## MgSiPAs in I212121
DFT-LDA results
mean atomic volume: 21.7 Å^3/atom